First-principles data

When a Pb-for-Sn substitution (PbSn) in hexagonal CaLaPt4Sn2 (P-6m2) (sublattice concentration 1/8) is calculated with r²SCAN, the D(E) averaged from about 0.4 eV below to about 0.4 eV above E_F is 0.476 states/eV per atom.
When YPo (Fm-3m) is calculated with GGA-PBEsol, the D(E) averaged from about 0.4 eV below to about 0.4 eV above E_F is 0.628 states/eV per atom and the highest phonon frequency at q = 0 for the cell used in the calculation is 153.3 1/cm.
When rhombohedral BaGdO3 (R-3c) is calculated with HSE (remark: doubtful: the run may have ended in a false, metastable or unconverged electronic or spin state), the D(E) averaged from about 0.4 eV below to about 0.4 eV above E_F is 0.146 states/eV per atom.
When a neutral Ag-site vacancy (VAg) (6-fold site) in tetragonal AgCl3Cs (I4/mmm) (40 atoms per supercell) is calculated with LDA, the D(E) averaged from about 0.4 eV below to about 0.4 eV above E_F is 0.268 states/eV per atom.
We ran r²SCAN on triclinic AsCdGePSn (P1) and found that its D(E) averaged from about 0.4 eV below to about 0.4 eV above E_F is 0.078 states/eV per atom.
We ran GGA-PBEsol on Pd substituting for Sb in famatinite Cu3SbS4 (I-42m) (1 in 4) and found that its D(E) averaged from about 0.4 eV below to about 0.4 eV above E_F is 0.405 states/eV per atom.
We ran r²SCAN on a Hf-for-In substitution (HfIn) in CsCl-type InPd (sublattice concentration 1/16) and found that its D(E) averaged from about 0.4 eV below to about 0.4 eV above E_F is 0.361 states/eV per atom.
When a neutral Mg-on-Ti antisite defect (MgTi) in rhombohedral CMgTi2 (R-3m) (28 atoms per supercell) is calculated with r2SCAN+D3(BJ), the D(E) averaged from about 0.4 eV below to about 0.4 eV above E_F is 0.523 states/eV per atom.
We ran rev-vdW-DF2 on Sr substituting for Ba in BaNi3Ga2 (P-1) (1 in 4) and found that its D(E) averaged from about 0.4 eV below to about 0.4 eV above E_F is 0.682 states/eV per atom.
We ran LDA on a neutral Au-site vacancy (VAu) in tetragonal AuGa3Ni4 (P4/mmm) (32 atoms per supercell) and found that its D(E) averaged from about 0.4 eV below to about 0.4 eV above E_F is 0.510 states/eV per atom.
When rhombohedral ordered SnSi2.5Ge0.5C3 (R3m) is calculated with LDA, the D(E) averaged from about 0.4 eV below to about 0.4 eV above E_F is 0.093 states/eV per atom.
We ran r²SCAN on rhombohedral Mn4SiV3 (R-3m) (remark: doubtful) and found that its D(E) averaged from about 0.4 eV below to about 0.4 eV above E_F is 0.405 states/eV per atom, its degree of spin polarisation around E_F is -70.55 % and its highest spin moment of any atom is 1.397 μB.
When a neutral Sn-on-Te antisite defect (SnTe) (next to 3 Sn) in hexagonal MoSnTe4 (P-6m2) (24 atoms per supercell) is calculated with MS-PBEl (remark: doubtful), the D(E) averaged from about 0.4 eV below to about 0.4 eV above E_F is 0.306 states/eV per atom.
When a Ga-for-Au substitution (GaAu) in purple plague (gold dialuminide) (Fm-3m) (5% Ga doping) is calculated with GGA-PBEsol, the D(E) averaged from about 0.4 eV below to about 0.4 eV above E_F is 0.278 states/eV per atom.
We ran rSCAN on trigonal CoFe3Mn2 (P-3m1) and found that its D(E) averaged from about 0.4 eV below to about 0.4 eV above E_F is 0.689 states/eV per atom, its degree of spin polarisation around E_F is -50.29 % and its highest spin moment of any atom is 3.182 μB.
We ran r²SCAN on a neutral Pt-site vacancy (VPt) (site 1 of 4) in tetragonal Fe2Pt9Sc (P4/mmm) (24 atoms per supercell) (remark: not the ground state) and found that its D(E) averaged from about 0.4 eV below to about 0.4 eV above E_F is 0.703 states/eV per atom, its degree of spin polarisation around E_F is -13.20 %, its total magnetization of the cell is 19.16 μB and its highest spin moment of any atom is 3.611 μB.
We ran r²SCAN on a neutral Ir-on-Y antisite in Y2Ir3Ga (R-3m) (48-atom cell) and found that its D(E) averaged from about 0.4 eV below to about 0.4 eV above E_F is 0.627 states/eV per atom.
We ran LDA on a Ge-for-As substitution (GeAs) (6-fold site) in monoclinic tungsten diarsenide (C2/m) (sublattice concentration 1/24) and found that its D(E) averaged from about 0.4 eV below to about 0.4 eV above E_F is 0.406 states/eV per atom.
When a neutral Ni-site vacancy (VNi) in orthorhombic GeMnNi (24 atoms per supercell) is calculated with HSE12s, the D(E) averaged from about 0.4 eV below to about 0.4 eV above E_F is 0.346 states/eV per atom, the degree of spin polarisation around E_F is -10.69 %, the total magnetization of the cell is 31.15 μB and the highest spin moment of any atom is 4.311 μB.
We ran GGA-PBEsol on a neutral Cu-site vacancy (VCu) in monoclinic CaCuIn4 (P21/m) (24 atoms per supercell) and found that its D(E) averaged from about 0.4 eV below to about 0.4 eV above E_F is 0.342 states/eV per atom.
When Zn substituting for Pd (site 4 of 4) in RhPt4Pd7 (P-3m1) (3.57% Zn) is calculated with mBEEF, the D(E) averaged from about 0.4 eV below to about 0.4 eV above E_F is 1.485 states/eV per atom.
When Ag substituting for Cu in MnCo2CuN (P2/m) (1 in 6) is calculated with r²SCAN, the D(E) averaged from about 0.4 eV below to about 0.4 eV above E_F is 0.548 states/eV per atom, the degree of spin polarisation around E_F is -55.24 %, the total magnetization of the cell is 39.82 μB and the highest spin moment of any atom is 3.278 μB.
When a neutral Cr interstitial in MoCrC (P3m1) (27-atom cell) is calculated with GGA-PBEsol, the D(E) averaged from about 0.4 eV below to about 0.4 eV above E_F is 0.734 states/eV per atom.
We ran GGA-PBEsol on a neutral In-site vacancy (VIn) (next to 6 As) in trigonal As2In3Sb (P-3m1) (24 atoms per supercell) and found that its D(E) averaged from about 0.4 eV below to about 0.4 eV above E_F is 0.520 states/eV per atom.